| formula | space group | system | functional | remark | result | expt. |
|---|---|---|---|---|---|---|
| In (110) | Im-3m | film thickness 8.1 Å | PBE | - | work function 3.90 eV | In (phase not stated): work function 4.12 eV (polycrystal or average over low-index faces) |
| Cd₂TeS | P-4m2 | - | PBE0@PBE | - | theoretical band gap 1.90 eV | - |
| HfMoAs4 | Cm | (010) surface, 8.4 Å film | r2SCAN | doubtful: it includes the strain energy of another functional's geometry | surface energy 1.55 J/m2 | - |
| Hg3Zn2SeTe4 | R3m | - | PBEsol | - | energy of formation -0.23 eV/atom | - |
| RhCo (11-20) | P-6m2 | film thickness 5.3 Å | revPBE | - | density of states within about 0.2 eV of the Fermi level 1.276 states/eV per atom; spin polarisation near the Fermi level -61.36 %; largest spin moment on one atom 2.115 μB | - |
| YSc₅N₆ | C2/m | neutral scandium vacancy (site 1 of 3), vs. pure elements, 24 atoms/cell | PET-OMat-S (machine-learned potential) | - | defect formation energy 8.85 eV | - |
| Ba2TiSnO6 | Amm2 | neutral Sn vacancy, 40-atom cell | PBEsol | - | net spin moment of the cell 4 μB; largest spin moment on one atom 0.295 μB | - |
| W₃MoO₁₂ | P4 | neutral tungsten vacancy (site 3 of 3), vs. pure elements, 32 atoms/cell | PBE | doubtful: it includes the strain energy of another functional's geometry | defect formation energy 16.63 eV | - |
| C49 HfSi₂ (001) | - | film thickness 5.5 Å | PBEsol | - | work function 4.40 eV | HfSi2 (Cmcm): work function 4.51 eV (298 K) |
| CdZnCl₄ | P2/m | - | PBE+D3(BJ) | without LO-TO splitting | top optical phonon 245 cm-1 | - |
| SnGeO₄ | Cmmm | - | LAK | doubtful: it includes the strain energy of another functional's geometry | energy of formation -1.91 eV/atom | - |
| D023 ZrAl₃ | - | mercury-on-aluminum substitution (site 3 of 3), doped with 4.17% mercury | PBEsol | - | density of states within about 0.4 eV of the Fermi level 0.272 states/eV per atom | - |
| CaF₂ | I4/mmm | oxygen-on-fluorine substitution, doped with 25% oxygen and biaxially strained by -2% in the (001) plane | SCAN | - | net spin moment of the cell 1 μB; largest spin moment on one atom 0.728 μB | - |
| wurtzite ZnO (10-10) | - | film thickness 8.4 Å | rigid-ion Morse (force field) | - | surface energy 1.22 J/m2 | - |
| SnOS (001) | P2₁3 | film thickness 8.6 Å | PBEsol | - | electron affinity 5.33 eV | - |
| NiAs-type AuSn (10-10) | - | film thickness 7.5 Å | PBE | - | density of states within about 0.2 eV of the Fermi level 0.572 states/eV per atom | - |